Computed values

1. interstitial O in a stack of orthorhombic Hf0.5Zr0.5O2 between W(001) electrodes with 6.0 more O per nm², outer atomic plane of the electrode at interface 2, 7.5·10¹³ per square centimeter: PBEsol (remark: one site in one model; includes a wider rearrangement of the stack; not checked against measurements) formation energy at the electrode's Fermi level (against O2 molecules) -3.40 eV
2. H_i in a supercell of m-HfO₂(010) between W(110) electrode slabs, interface 2, 10.2 Å between the defect and the outermost electrode plane, in m-phase HfO₂, 9.4·10¹³ cm⁻²: r2SCAN (remark: one site in one model; only one void was searched; not checked against measurements) formation energy at the electrode's Fermi level (against H2 molecules) 1.41 eV
3. substitutional La at the Hf site in an amorphous HfO₂ stack between TiN(001) electrodes, 8.5 angstrom from the electrode's outer atomic plane at interface no. 2, inside non-crystalline HfO₂, bonding partners 6 O, 8.6×10¹³ per square centimetre: HSE06 (remark: one site in one model; a hybrid's energy for a metal is a doubtful reference; not checked against measurements) formation energy at the electrode's Fermi level (against double hcp La and hcp Hf) -0.74 eV
4. interstitial H in a stack of amorphous HfO2 and amorphous SiO2 between TiN(001) electrodes with 1.7 more O per nm², 10.4 Å from the electrode's outer plane at interface 2 (with the amorphous SiO2) and 0.5 Å from the boundary between the oxides, in the amorphous SiO2, 8.6×10¹³ per cm²: HSE06 (remark: one site in one model; includes a wider rearrangement of the stack; only one void was searched; not checked against measurements) formation energy at the electrode's Fermi level (against H2 molecules) 0.35 eV
5. V_O in the a-SiO₂/Ru(0001) stack (two Ru(0001) electrodes, O excess of 1.1 nm⁻²), 6.0 angstrom from the electrode's outer atomic plane at interface no. 1, inside non-crystalline SiO₂, bonding partners 2 Si, 10.5×10¹³ per square centimetre: r2SCAN (remark: one site in one model; not checked against measurements) formation energy at the electrode's Fermi level (against O2 molecules) 5.16 eV, scavenging energy to move this site's O into the electrode (negative if favourable) (between the electrode's inner atoms) 6.11 eV, energy to move this site's O to the nearer interface (negative if favourable) 1.96 eV
6. N on O's site in a stack of orthorhombic Hf0.5Zr0.5O2 between TiN(111) electrodes with 5.6 more O per nm², 6.3 Å from the electrode's outer plane at interface 1, in the orthorhombic Hf0.5Zr0.5O2, at a site bonded to 2 Hf + 1 Zr, 6.3×10¹³ per cm²: HSE06 (remark: one site in one model; the defect moves or rebonds away from this site; run without spin; not checked against measurements) formation energy at the electrode's Fermi level (against N2 molecules and O2 molecules) 2.23 eV
7. La on Zr's site in a stack of monoclinic ZrO₂(010) between TiN(001) electrodes with 5.5 more O per nm², interface 1, m-ZrO₂ side, 5.9 Å from the electrode's surface plane, site bonded to 7 O, 9.2×10¹³ /cm²: r2SCAN (remark: one site in one model; not checked against measurements) formation energy at the electrode's Fermi level (against double hcp La and hcp Zr) 1.30 eV
8. H on O's site in a stack of monoclinic HfO₂(001) between Ti₃AlC(001) electrodes, 1.6 angstrom from the electrode's outer atomic plane at interface no. 1, bonding partners 2 Hf and 1 Ti, 7.5×10¹³ per square centimetre: LAK (remark: one site in one model; far spins add noise; not checked against measurements) formation energy at the electrode's Fermi level (against H2 molecules and O2 molecules) 4.45 eV
9. Pt vacancy in a stack of monoclinic HfO2(010) between Pt(111) electrodes, topmost electrode plane facing the oxide at interface 1, 1 O + 9 Pt ligands, Ns = 9.4×10¹³ cm⁻²: HSE06 (remark: one site in one model; run without spin; a hybrid's energy for a metal is a doubtful reference; not checked against measurements) formation energy at the electrode's Fermi level (against fcc Pt) 1.41 eV
10. La_Si in the W(110)/a-SiO₂/W(110) stack with 1.8 excess O per nm², z = 3.0 Å from the electrode's outer plane, interface 1, 4 O coordination, 8.8×10¹³ cm⁻²: r2SCAN (remark: one site in one model; the defect moves or rebonds away from this site; includes another atom's leaving its site; not checked against measurements) formation energy at the electrode's Fermi level (against double hcp La and Si) -3.16 eV
11. O vacancy in amorphous Al₂O₃ stack with Mo(110) electrodes, 3.7 angstrom from the electrode's outer atomic plane at interface no. 1, inside non-crystalline Al₂O₃, bonding partners 3 Al, 8.9×10¹³ per square centimetre: HSE06 (remark: one site in one model; includes a wider rearrangement of the stack; not checked against measurements) formation energy at the electrode's Fermi level (against O2 molecules) 6.52 eV, scavenging energy to move this site's O into the electrode (negative if favourable) (between the electrode's inner atoms) 6.11 eV, energy to move this site's O to the nearer interface (negative if favourable) 2.37 eV
12. O vacancy in an m-HfO₂(001) stack contacted on both sides by TaC(001) electrodes, interface 1, m-HfO₂ side, 6.3 Å from the electrode's surface plane, site bonded to 3 Hf, 7.5×10¹³ /cm²: r2SCAN (remark: one site in one model; not checked against measurements) formation energy at the electrode's Fermi level (against O2 molecules) 6.43 eV, scavenging energy to move this site's O into the electrode (negative if favourable) (between the electrode's inner atoms) 7.65 eV, scavenging energy to move this site's O into the electrode (negative if favourable) (in a vacancy of C that the electrode already has) 3.61 eV, energy to move this site's O to the nearer interface (negative if favourable) 2.44 eV
13. Ta site occupied by Al in a stack of amorphous HfO₂ between two TaN(001) contacts with an extra 4.8 O per nm², topmost electrode plane facing the oxide at interface 1, 5 N + 1 O ligands, Ns = 8.0×10¹³ cm⁻²: r2SCAN (remark: one site in one model; not checked against measurements) formation energy at the electrode's Fermi level (against fcc Al and bcc Ta) -0.36 eV
14. interstitial H in a stack of amorphous Al2O3 between W(110) electrodes, 1.1 Å from the electrode's outer plane at interface 1, 8.8×10¹³ per cm²: LAK (remark: one site in one model; not checked against measurements) formation energy at the electrode's Fermi level (against H2 molecules) -0.71 eV
15. O vacancy in amorphous Al₂O₃ stack with Ru(0001) electrodes, 3.5 angstrom from the electrode's outer atomic plane at interface no. 1, inside non-crystalline Al₂O₃, bonding partners 3 Al, 10.5×10¹³ per square centimetre: r2SCAN (remark: one site in one model; includes a wider rearrangement of the stack; not checked against measurements) formation energy at the electrode's Fermi level (against O2 molecules) 5.30 eV, scavenging energy to move this site's O into the electrode (negative if favourable) (between the electrode's inner atoms) 6.24 eV, energy to move this site's O to the nearer interface (negative if favourable) 2.18 eV
16. interstitial H in a stack of amorphous SiO2 between Mo(110) electrodes with 1.8 more O per nm², 1.0 Å from the electrode's outer plane at interface 1, 8.9×10¹³ per cm²: PBEsol (remark: one site in one model; not checked against measurements) formation energy at the electrode's Fermi level (against H2 molecules) -0.82 eV
17. oxygen vacancy defect in an amorphous SiO₂ capacitor with top and bottom TiN(001) electrodes and 1.7 more oxygen atoms per nm², 5.8 angstrom from the electrode's outer atomic plane at interface no. 1, inside non-crystalline SiO₂, bonding partners 2 Si, 8.6×10¹³ per square centimetre: HSE06 (remark: one site in one model; not checked against measurements) formation energy at the electrode's Fermi level (against O2 molecules) 5.55 eV, scavenging energy to move this site's O into the electrode (negative if favourable) (on an inner site of the electrode's N, which is pushed towards the interface or into it) 3.98 eV, scavenging energy to move this site's O into the electrode (negative if favourable) (in a vacancy of N that the electrode already has) 1.40 eV, energy to move this site's O to the nearer interface (negative if favourable) 1.66 eV